ReSn2S2Se4 (space group P3m1) / r2SCAN+rVV10 / DOS within ~0.2 eV of E_F 0.294 states/eV per atom / isotropic shear modulus μ (Hill approximation) 19.36 GPa / E_VRH 48.05 GPa / elastic stiffness constant C11 98.94 GPa / elastic stiffness constant C12 22.31 GPa / elastic stiffness constant C13 12.01 GPa
Ba₂SbBr (space group P4/mmm), on the lattice of Sr2SbBr / r2SCAN+rVV10 / DOS within ~0.2 eV of E_F 0.111 states/eV per atom
Ti₃Pt₄ (space group I4/mmm), +0.8% uniaxial strain along [100] / r²SCAN / cell volume per atom 15.9 Å^3/atom
V₅RuSi₂ (space group P-4m2), on the lattice of V5RuGe2 / r2SCAN+SOC / DOS within ~0.2 eV of E_F 0.504 states/eV per atom
CaTlO6Br (space group P312), on the lattice of CaTlO6I / GAM (remark: without LO-TO splitting) / highest-frequency Γ mode without LO–TO splitting 580 1/cm
TiPSe (space group Immm) / PBEsol / formation energy per atom -1.06 eV per atom
Li2MgHgSb2 (space group P-4m2) / SOGGA / elastic stiffness constant C33 64.78 GPa / elastic stiffness constant C44 25.02 GPa / Poisson's ratio from the Hill-averaged bulk and shear moduli 0.276 / polycrystalline longitudinal elastic wave velocity v_l 3.593 km/s / S-wave velocity of the polycrystalline material 2.000 km/s / Debye characteristic temperature from elastic data 230.2 K
ZnGa2Se2 (space group R-3m) / r²SCAN / average electron effective mass 0.15 m₀